We ran r²SCAN with spin–orbit coupling on Ti3Cr2Ge3 (titanium chromium germanide) (P63/mcm, #193) and found that its magnetocrystalline anisotropy constant is -0.16 MJ/m³ and its MCA energy is -0.062 meV per magnetic atom. We ran DFT (r2SCAN) on Ir-193 Moessbauer spectrometry of Y3Ir2Ge2 (yttrium iridium germanide) (Pbcm, #57) and found that its Mössbauer quadrupole splitting of iridium is 4.51 mm/s, its iridium electric field gradient (Vzz) is 29.1 ×10²¹ V/m² and its quadrupole asymmetry parameter for iridium is 0.18. We ran r²SCAN with spin–orbit coupling on MnZn4Te4Se (I-4, #82) and found that its manganese orbital moment m_orb for S ∥ c is 0.024 μB and its orbital moment per Mn atom (M ∥ a) is 0.024 μB. When P-43m Cu3VSe4(110) on a Fm-3m NaI(110) substrate is calculated with r²SCAN+rVV10, the work per unit area to separate the interface into two free surfaces is 0.44 J m-2. When Fe3(AsO4)2(O2)4 (P1) is calculated with r²SCAN+U, the net magnetic moment μ is 0.00 Bohr magnetons per atom. We ran DFT (r2SCAN) on ordered Mg0.5Hg0.5SiAs2 (I-4, #82) and found that its Hg quadrupolar coupling constant CQ (absolute value) is 99.5 MHz and its highest nuclear quadrupole resonance frequency of mercury is 49.8 MHz. When intermetallic Rh2IrZn9 (P-1, #2) is calculated with DFT (r2SCAN), the iridium electric field gradient (Vzz) is 10.4 ×10²¹ V/m², the quadrupole asymmetry parameter for iridium is 0.77, the Ir quadrupolar coupling constant CQ (absolute value) is 205 MHz and the highest nuclear quadrupole resonance frequency of iridium is 112 MHz. When intermetallic Co3Ru (P-6m2, #187) is calculated with DFT (r2SCAN), the Co RMS displacement per axis at 298 K is 0.071 Å and the Ru RMS displacement per axis at 298 K is 0.057 Å. When Hg3TeS2F6 (P-3m1, #164) is calculated with r²SCAN+rVV10, the mercury electric field gradient (Vzz) is -63.4 ×10²¹ V/m², the quadrupole asymmetry parameter for mercury is 0.27, the Hg quadrupolar coupling constant CQ (absolute value) is 593 MHz and the highest nuclear quadrupole resonance frequency of mercury is 300 MHz. We ran HSE06 with spin–orbit coupling on the In0.1875Al0.375Ga0.4375As–In0.1875Al0.5625Ga0.25As0.875Sb0.125 heterointerface on In0.3125Al0.6875As(110) and found that its electron barrier from In0.1875Al0.375Ga0.4375As into In0.1875Al0.5625Ga0.25As0.875Sb0.125 is 0.281 eV. We ran DFT (r2SCAN) on BaRh2IrGa4 (R-3m) and found that its iridium electric field gradient (Vzz) is -4.17 ×10²¹ V/m², its quadrupole asymmetry parameter for iridium is 0.00, its Ir quadrupolar coupling constant CQ (absolute value) is 82.3 MHz and its highest nuclear quadrupole resonance frequency of iridium is 41.1 MHz. When BiScSe3 (R3m) is calculated with r²SCAN+rVV10, the Bi RMS displacement per axis at 0 K is 0.036 Å, the Sc RMS displacement per axis at 0 K is 0.048 Å and the Se RMS displacement per axis at 0 K is 0.043 Å. When intermetallic Y4AuZn3 (P4/mmm, #123) is calculated with DFT (r2SCAN), the gold electric field gradient (Vzz) is -8.75 ×10²¹ V/m², the quadrupole asymmetry parameter for gold is 0.00, the Au quadrupolar coupling constant CQ (absolute value) is 116 MHz and the highest nuclear quadrupole resonance frequency of gold is 57.9 MHz. We ran GW (G₀W₀@r²SCAN) on BaPdS2 (barium palladium sulfide) (Cmcm, #63) and found that its computed minimum direct band gap is 1.19 eV, its computed fundamental gap including spin–orbit effects is 1.19 eV and its computed direct band gap with SOC is 1.19 eV. When n-type conduction in SnAs4Se7 (P-3m1, #164) is calculated with r²SCAN with spin–orbit coupling (remark: The undoped crystal's own electrons and holes change the coefficient by 10 μV/K or more up to 10¹⁹ per cm³ at 600 K and up to 10¹⁹ at 900 K, and the second set's often at heavier doping and lower temperature too. Those values hang on the gap, and on giving electrons and holes the same relaxation time. r2SCAN usually makes a gap too narrow. HSE06 gives these bands a gap of 0.42 eV), the (PF/τ)_max (300 K) is 19 ×10¹⁰ W/(m K² s), the (PF/τ)_max (600 K) is 40 ×10¹⁰ W/(m K² s) and the (PF/τ)_max (900 K) is 55 ×10¹⁰ W/(m K² s). We ran DFT (r2SCAN) on intermetallic LaHg2 (P6/mmm, #191) and found that its Hg quadrupolar coupling constant CQ (absolute value) is 289 MHz and its highest nuclear quadrupole resonance frequency of mercury is 145 MHz. We ran DFT (r2SCAN) on the 197Au Mössbauer spectrum of LaAuZnAl2 (I-4m2) and found that its Mössbauer quadrupole splitting of gold is -1.20 mm/s, its gold electric field gradient (Vzz) is -11.3 ×10²¹ V/m² and its quadrupole asymmetry parameter for gold is 0.00. We ran r²SCAN with spin–orbit coupling on GeAs4Te7 (P-3m1) (remark: The undoped crystal's own electrons and holes change the coefficient by 10 μV/K or more up to 10¹⁸ per cm³ at 300 K, up to 10¹⁹ at 600 K and up to 10²⁰ at 900 K, and the second set's often at heavier doping and lower temperature too. Those values, of which some even have their sign reversed, hang on the gap, and on giving electrons and holes the same relaxation time. r2SCAN usually makes a gap too narrow) and found that its intrinsic thermopower at 600 K with a scattering rate proportional to the density of states is -65 uV/K and its intrinsic thermopower at 900 K with a scattering rate proportional to the density of states is -38 uV/K. We ran r²SCAN+rVV10 on Pm-3m LaPd3(100) on a C2/m AlNbO4(001) substrate (remark: this method failed a lab check: work of separation) and found that its work per unit area to separate the interface into two free surfaces is 0.95 J m-2. We ran r²SCAN+rVV10 on Cmc21 Si2N2O(100) on a Pnna SnWO4(010) substrate and found that its work per unit area to separate the interface into two free surfaces is 1.08 J m-2 and its interface dipole barrier is -0.16 eV. We ran DFT (r2SCAN) on Ba3Mn2PtO9 (barium manganese platinum oxide) (R-3m, #166) and found that its mean-field estimate of the ordering temperature is 254 K and its Curie–Weiss temperature is -275 K. When FeN (F-43m) is calculated with DFT (r2SCAN), the S_vib(50 K) is 1.8 J/(mol K). When Ni2IrSe4 (nickel iridium selenide) (Imma, #74) is calculated with r²SCAN with spin–orbit coupling, the magnetocrystalline anisotropy constant is 0.035 MJ/m³ and the MCA energy is 0.014 meV per magnetic atom. We ran r²SCAN+rVV10 on Cs2HgGaI3 (cesium mercury gallium iodide) (Immm, #71) and found that its mercury electric field gradient (Vzz) is -76.8 ×10²¹ V/m² and its quadrupole asymmetry parameter for mercury is 0.01. When LaY2Mg3Ir3 (Amm2) is calculated with DFT (r2SCAN), the quadrupole asymmetry parameter for lanthanum is 0.54. When Ir-193 Moessbauer spectrometry of intermetallic Co3Ir2Pt2 (C2/m, #12) is calculated with DFT (r2SCAN), the Mössbauer quadrupole splitting of iridium is 0.50 mm/s, the iridium electric field gradient (Vzz) is 2.85 ×10²¹ V/m² and the quadrupole asymmetry parameter for iridium is 0.91. We ran r²SCAN+rVV10 with HSE06 band edges on PbI2/phosphorene bilayer and found that its electron barrier from phosphorene into PbI2 is -0.487 eV. When Sb substituting for Sn in BaZn3Sn4O12 (barium zinc tin oxide) (Im-3, #204) (at the chemical potential limit most favorable to the defect) is calculated with r²SCAN with HSE06 band edges (remark: further charges may be stable), the E_f(q = 0, EF = E_VBM) is 0.30 eV. We ran DFT (r2SCAN) on PdS2O7 (P21/c) (at 300 K) and found that its lattice thermal conductivity (kL) is 2.4 W m-1 K-1, its isotope-pure lattice thermal conductivity (LTC) is 2.4 W m-1 K-1, its lattice contribution to the thermal conductivity with 100 nm grains is 1.8 W m-1 K-1, its phonon thermal diffusivity is 1.2 mm²/s and its heat-capacity-weighted anharmonic linewidth-to-frequency ratio in percent is 2.4. When Y5Ta2C7 (yttrium tantalum carbide) (Cmmm, #65) is calculated with DFT (r2SCAN), the mean atomic volume is 15.2 Å³ per atom. We ran DFT (r2SCAN) on La4Ag2N (C2/m) and found that its quadrupole asymmetry parameter for silver is 0.03, its nitrogen electric field gradient (Vzz) is -0.91 ×10²¹ V/m², its quadrupole asymmetry parameter for nitrogen is 0.17, its N quadrupolar coupling constant CQ (absolute value) is 0.449 MHz and its highest nuclear quadrupole resonance frequency of nitrogen is 0.357 MHz. When Au-197 Moessbauer spectrometry of intermetallic Mg4AuZn3 (R-3m, #166) is calculated with DFT (r2SCAN), the Mössbauer quadrupole splitting of gold is 0.15 mm/s, the gold electric field gradient (Vzz) is 1.43 ×10²¹ V/m² and the quadrupole asymmetry parameter for gold is 0.00.